DFT results

Compound, Symmetry, System, Method, Remark, Result
Y8ON5, Cmmm, -, r2SCAN, -, mean atomic volume 16.8 Å3/atom
ordered Cd0.5Hg0.5Te, "Pnma, no. 62", -, PBEsol, -, length of lattice vector a 11.61 Å; b lattice parameter 4.604 Å; unit cell dimension c 12.10 Å; ρ 5.838 g/cc; mean nearest-neighbour distance 2.759 Å; minimum atomic pair distance r_min 2.758 Å
Li2AgMnCl6, "P1, no. 1", "neutral silver-on-lithium antisite (Ag(Li)) (site 2 of 2), 30-atom cell, μi = μi(pure element)", PBEsol, -, defect formation enthalpy ΔHf 2.90 eV
VIn2AlO6, "R3, no. 146", "cobalt replacing vanadium (Co(V)), substituted fraction x = 1/4", EV93, doubtful, net spin magnetization integrated over the cell 2 μ_B; maximum site-projected spin moment 2.593 μ_B
YZnSn2, -, "(100) film, about 9 Å thick, with In for the outermost Sn", HISS, doubtful, work function φ 4.17 eV
ordered Ga0.5Al0.5As0.5Sb0.5, "Cm, no. 8", -, MS1, doubtful: it includes the strain energy of another functional's geometry, enthalpy of formation 0.00 eV/atom
MgZrSb, "P4/nmm, no. 129", -, PBEsol, without LO-TO splitting, top zone-centre optical mode 253 cm^-1
InScO2, "Ima2, no. 46", -, r2SCAN, -, mean atomic volume 16.8 Å3/atom
PtPdTeSe3, "Pc, no. 7", "neutral native palladium interstitial (Pd(i)), periodic cell with 24 atoms", PBEsol, -, density of states N(E) averaged over approximately EF ± 0.4 eV 0.382 states/eV per atom
Y3PtAu2In3, P31m, -, HISS, -, density of states N(E) averaged over approximately EF ± 0.4 eV 0.394 states/eV per atom
Co3Pd, "I4/mmm, no. 139", "(100) face, 5.4 Å thick", HSE06, "doubtful: the run may have ended in a false, metastable or unconverged electronic or spin state", work function φ 4.35 eV
ordered Hf0.4Zr0.6Se0.8Te1.2, "Cm, no. 8", "two-dimensional crystal, 1 monolayer", rVV10, -, enthalpy of formation -0.89 eV/atom
Nb2CrPt9, P4/mmm, "neutral Cr-on-Pt antisite (site 2 of 4), 24-atom cell", r2SCAN, -, mean outward displacement of first-shell atoms from the defect site -0.009 Å; maximum host-atom displacement Δr_max 0.059 Å
Au3Al2, "Pnma, no. 62", -, BLYP, doubtful: it includes the strain energy of another functional's geometry, enthalpy of formation -0.35 eV/atom
CrRh4CuGa2, P4/mmm, "Ge substituting for Ga (site 2 of 2), 1 in 8", PBEsol, -, density of states N(E) averaged over approximately EF ± 0.4 eV 0.618 states/eV per atom; net spin magnetization integrated over the cell 0.048 μ_B; maximum site-projected spin moment 2.382 μ_B; spin polarization near EF -1.89 %
NiSiP2, "P3m1, no. 156", "gallium replacing silicon (Ga(Si)), substituted fraction x = 1/9", r2SCAN, -, length of lattice vector a 3.481 Å; unit cell dimension c 6.404 Å; average nearest-neighbor distance at the 4-coordinate dopant site 2.332 Å; lattice volume change on a per-atom basis 0.652 %
Rb2ZrSb2, "Ibam, no. 72", -, r2SCAN50, -, calculated band gap Eg 2.74 eV
ordered InP0.8As0.2, "C2/m, no. 12", "neutral indium vacancy defect (Vac(In)) (site 1 of 3), 30-atom cell, μi = μi(pure element)", SevenNet-0 (machine-learned potential), -, defect formation enthalpy ΔHf 1.12 eV
AlB2-type magnesium diboride, "P6/mmm, no. 191", "copper replacing magnesium (Cu(Mg)), 12.5% Cu doping", r2SCAN, -, density of states N(E) averaged over approximately EF ± 0.4 eV 0.208 states/eV per atom
Y4N3, "I4/mmm, no. 139", "(100) face, 4.9 Å thick", r2SCAN, -, calculated band gap Eg 0.00 eV
Sr2ZnPAs, "P21/m, no. 11", -, PBEsol, -, enthalpy of formation -0.90 eV/atom
LaYO3, P-6m2, -, RS-DDH, -, calculated width of the largest electronic gap close to EF 4.254 eV; calculated energy of the lowest unoccupied state relative to the highest occupied state 4.254 eV
Mg2Y3Au3In, "Amm2, no. 38", "(010) face, 6.5 Å thick", PET-OMat-S (machine-learned potential), -, surface formation energy 1.13 J/m^2
B5N3PAs, "Imm2, no. 44", "selenium replacing phosphorus (Se(P)), substituted fraction x = 1/5", HSE06, -, calculated energy of the lowest unoccupied state relative to the highest occupied state 0.000 eV